Task: estimate the PBE+D3(BJ) result for a sheet of PbI2 (two layers, turned 180°, I over I).
Answer: lattice constant a 4.536 Å, mean distance to the nearest neighbour 3.241 Å, height between the outermost atoms 11.71 Å and spacing of the two layers' centres 7.887 Å

Task: estimate the PET-OMat-S (machine-learned potential) result for Ge2 Ni2 Pt1 Ru1 Si2 [Pm] (1 + 1 superlattice).
Answer: volume 14 Å³/atom

Task: estimate the WC result for Au1 Pt1 [P4/mmm] (1 + 1 superlattice).
Answer: volume 16 Å³/atom

Q: What does HSE06 hybrid DFT give for SnC [P63mc]?
A: The calculated band gap is 1.5 eV.